Formula & Symmetry & System & Theory & Remark & Result \\
\hline
interstitial H in amorphous In-Sb oxide (In:Sb = 5:1) & - & charge -1, as a hydroxyl whose O is bonded to In at 2.19 Å, In at 2.21 Å, with the next O 1.85 Å from H & r2SCAN & a learned potential made the glass; this method's wavenumbers just missed their lab check & harmonic vibrational frequency of the O-H stretch 3448 cm-1; d_O-H 0.979 Å; Bader charge of the hydrogen atom 0.58 e \\
amorphous Al2SiO5 & - & reaction Si-O + H2 → Si-H + H-O of one molecule with one Si-O bond, at one 1.64 Å bond picked as typical, with the attacked Si bonded to 4 O, and the leaving O to 1 Si and 2 Al at angles of 128° and 132° to the bond & r2SCAN on r2SCAN+rVV10 geometries & barely checked against measurements; a learned potential made the glass; other bonds change too; probably about 0.2 eV too low, to judge by coupled cluster on molecules; the search is unsure in glasses with a metal & E$_{TS}$ (vs. free gas + empty glass) 2.88 eV; barrier to reaction from the molecule's energetically most favourable state beside the bond 2.68 eV \\
hydroxylated ($\bar{1}$11) surface of monoclinic HfO$_2$ (2.3 terminal OH/nm², 2.3 bridging OH/nm², 2.3 H$_2$O/nm²) & - & surface Hf atom (bonded to 6 O, and to N of the adsorbate; 1.9 Å below the adsorbate-free surface's top heavy atom) beside the adsorbed product of the step O-H* + SiH2(NEt2)2 → O-SiH2(NEt2)* + HNEt2, adsorption density 0.76 nm⁻² & PBEsol ΔSCF on r2SCAN+rVV10 geometries & its lab check passed, but had no case like this; its calibration, in a metal, may not carry over; the product may have lower forms; less sure for a transition metal in a compound & Hf 4f7/2 core-level binding energy (CLBE, from the surface's pre-adsorption vacuum level, aligned to one measured peak) 20.82 eV \\
AlH$_3$(N(CH$_3$)$_3$)* → AlH$_2$(N(CH$_3$)$_3$)* + H* on Rh(111) precovered with 6.0 Cl per nm² & - & slab area 1.01 × 10⁻¹⁴ cm² per cell & RPBE//rev-vdW-DF2 & the saddle has no imaginary mode on a rigid slab; the saddle is mainly another motion than the bond's breaking & E$_{TS}$ − E(gas-phase reactant) -2.05 eV; TS energy shift, covered minus clean surface, gas-referenced 0.73 eV \\
wurtzite AlN & P63mc & Ti on Al's site next to Zn on Al's site, charge 0 & r2SCAN & such values missed their lab check, which had only other elements & initial-state Al 2p ΔBE referenced to the defect-free host (1 atom, distance to defect center 3.9 Å, algebraic minimum over 2 nonequivalent sites at that distance) -0.22 eV; initial-state Al 2p core-level shift (CLS, binding-energy scale) from pristine bulk for one atom in the shell 3.9 Å from the defect center, higher in value of the shell's 2 site classes 0.18 eV; initial-state Al 2p core-level shift (CLS) in binding energy vs. pristine bulk, mean over 2 atoms 4.1 Å from the defect centre -0.27 eV; initial-state Al 2p core-level shift (CLS) in binding energy vs. pristine bulk, mean over 2 atoms 4.4 Å from the defect centre -0.24 eV \\
adsorbed Si atom (Si_ad) on free-standing monolayer 1T-PtSe$_2$ & - & - & rev-vdW-DF2 & depends on the cell's size; the same atoms are lower as another defect; not checked against measurements & binding energy of the free neutral atom to the sheet (positive if bound) 3.50 eV \\
reaction IrCp(CO)2* → Ir(cyclo[CCHCHCHCH])(CO)2* + H* on Ir(111) precovered with 5.6 NH per nm² & - & slab area 1.61 × 10⁻¹⁴ cm² per cell & harmonic transition-state theory on r2SCAN+rVV10//rev-vdW-DF2 & the same calculation in rev-vdW-DF2 missed its lab check on clean surfaces' barriers; the layer has a lower arrangement that the search missed; counts from the reactant's rearranged layer; the top may be too high, as its layer is in a higher form than the reactant's; the search may have missed a lower arrangement of the layer; may be too fast, as any rise to the separated fragments isn't counted & base-10 logarithm of the reaction probability per incident gas molecule at 300 °C, if not blocked by the layer 0.0 \\
niobium disilicide & P6$_2$22 & Ni diffusion via vacancies, at a Nb lattice site with a paired Nb vacancy, rich limits bounded by the pure elements or by spontaneously forming vacancies, no competing compounds included & PBEsol on r2SCAN geometries & the same calculation in r2SCAN missed its lab check; an upper bound; diffusion in real samples may be far faster & Q with thermal equilibrium vacancies (Nb-rich limit) 8.29 eV; Q with thermal equilibrium vacancies (Si-rich limit) 6.31 eV \\
oxygen in place of carbon close to where SiO$_2$ meets the polar surfaces of the 4H polytype of SiC & - & 3.6 Å into 4H-SiC from interface 2 (C face, (000$\bar{1}$), 4H-SiC/SiO$_2$), site bonded to 4 Si & TASK & one site in one model; the same calculation in HSE06 missed its lab check & Fermi level above the 4H-SiC VBM at which charge states +2 and 0 have equal formation energy 0.93 eV \\
adsorbed Si$_2$Cl$_6$ on bare Cu(100) & - & intact molecule, surface coverage 0.99 nm^-2 & vdW-DF2 & the same calculation in r2SCAN+rVV10 missed its lab check; at best metastable, as a reacted form is lower in r2SCAN+rVV10 & E$_{ads}$ (negative for stable adsorption) -0.48 eV \\
La,Nb co-doped antipolar orthorhombic Pbca ZrO$_2$ with 6.25% La and 6.25% Nb on the cation sites & - & 0% biaxial strain relative to the polar phase's (001) plane, lowest-energy orientation for this phase, one Zr$_{28}$La$_2$Nb$_2$O$_{64}$ SQS cell & LDA & not checked against measurements & total energy relative to the ferroelectric orthorhombic (Pca2_1) film -11.5 meV per formula unit \\
the reaction Al(EtCp)(CH3)* → Al(EtCp)* + CH3* on Al/Ir-terminated IrAl(110) & - & - & harmonic transition-state theory on optB88-vdW//rev-vdW-DF2 & the same calculation in rev-vdW-DF2 missed its lab check on barriers; an adsorbate's ring lies on the surface, and has nearly left its metal; close to its periodic image, so may depend on the cell's size; a lower path, on which other bonds change too, may exist; a much lower path may exist & decadic logarithm of the forward rate coefficient in s⁻¹ at 200 °C -7.8; decadic logarithm of the forward rate coefficient in s⁻¹ at 300 °C -4.4; decadic logarithm of the forward rate coefficient in s⁻¹ at 400 °C -2.1 \\